Computed values

Task: estimate the PBEsol result for a neutral Se-on-Ga antisite in a sheet of GaSe (36-atom cell) (remark: doubtful).
Answer: work function Φ 5.0 eV

Q: What does r2SCAN give for a neutral vacancy on the O sublattice (v_O) (next to 2 Hf and 1 V) in VTiHf2O8 in Pmmm (supercell of 36 atoms)?
A: The total spin magnetic moment of the cell is 5 μB and the maximum site-projected spin moment is 1.417 μB.

Q: What does r2SCAN give for Zr4C3P in P63/mmc?
A: The lattice parameter a is 3.403 angstrom and the c is 23.00 angstrom.

Task: estimate the MS1 result for a neutral Si vacancy (site 4 of 4) in NbSi4C5 in P3m1 (70-atom cell, from the pure elements) (remark: doubtful: it includes the strain energy of another functional's geometry).
Answer: formation enthalpy 7.4 eV

Task: estimate the HSEsol result for a (10-10)-oriented surface of OsScGe in P-62m (film 18.0 angstroms in thickness) (remark: doubtful: it includes the strain energy of another functional's geometry).
Answer: γ_surf 2.5 J/m²

Task: estimate the PBEsol result for neutral Sb on the Mn site (SbMn) in MnLiSb in P4/nmm (24-atom host supercell, chemical potentials taken from the elemental phases).
Answer: formation enthalpy 1.1 eV

Q: What does PBEsol give for neutral Mg on the Pt site (MgPt) (next to 2 Mg and 10 Pt) in Pt3Mg in Cmmm (supercell size: 32 atoms, chemical potential limit: Pt-rich)?
A: The formation enthalpy is 1.1 eV.

Q: What does r2SCAN give for Ru2LaSi2N in I4/mmm?
A: The N(E) within ~0.2 eV of E_F is 0.236 states/eV per atom.

Q: What does r2SCAN give for a (010)-oriented surface of ScSbTe in Pnma (film 8.1 angstroms in thickness)?
A: The work function Φ is 4.7 eV.

Task: estimate the r2SCAN result for Fe substituting for Ga (site 3 of 5) in Ga7BAs4Sb4 in Amm2 (1 in 14).
Answer: lattice parameter a 4.069 angstrom, b lattice parameter 8.162 angstrom, c 23.30 angstrom, average distance from the impurity site to the 4 nearest atoms 2.466 angstrom and lattice volume change on a per-atom basis -0.460 %

Q: What does r2SCAN give for neutral Se on the Te site (SeTe) (site 2 of 3) in ordered Ga2Se1.5Te1.5 in Cm (30-atom host supercell, chemical potentials taken from the elemental phases)?
A: The formation enthalpy is -0.5 eV.

Q: What does r2SCAN give for an Ir-on-Ru substitution (IrRu) (next to 4 Co, 4 Nb and 4 Ru) in Co3Ru3NbTa in P-4m2 (Ir doping level: 16.7%)?
A: The N(E) within ~0.4 eV of E_F is 0.965 states/eV per atom.

Q: What does r2SCAN give for an As-on-Bi substitution (AsBi) in BiInMg2 in P4/mmm (sublattice concentration 1/8)?
A: The N(E) within ~0.4 eV of E_F is 0.348 states/eV per atom.

Q: What does LDA give for a (100)-oriented surface of Co2RuTa in I4/mmm (film 7.4 angstroms in thickness)?
A: The N(E) within ~0.2 eV of E_F is 1.222 states/eV per atom.

Q: What does MS-PBEl give for a (010)-oriented surface of MoSi3C4 in Cm (film 7.7 angstroms in thickness)?
A: The N(E) within ~0.2 eV of E_F is 0.301 states/eV per atom.

Task: estimate the r2SCAN+rVV10 result for a (100)-oriented surface of GaAg2BO4 in I-4 (film 7.3 angstroms in thickness).
Answer: computed minimum vertical band gap 1.585 eV